Computed values

At the r2SCAN+SOC level, a (010)-oriented surface of Hf-Pt-Pd compound HfPt$_{3}$Pd$_{4}$ (Immm, No. 71) (t$_{film}$ = 6.0 Å) shows an E$_{vac}$ − E$_{F}$ of 4.9 eV. At the optB88-vdW level, the (001) surface of IrIn2O6 (Pnnm) (8.7 Å film) shows an E$_{vac}$ − E$_{F}$ of 5.3 eV. According to GGA-PBEsol, the Ag$_{2}$Au$_{2}$AsF (010) surface (Fdd2, No. 43) (t$_{film}$ = 10.7 Å) has an E$_{vac}$ − E$_{F}$ of 5.7 eV. At the HSE level, a (100)-oriented surface of Ba-Ca-Mg compound Ba$_{6}$CaMg (I4/mmm, No. 139) (t$_{film}$ = 6.4 Å) shows an E$_{vac}$ − E$_{F}$ of 2.3 eV.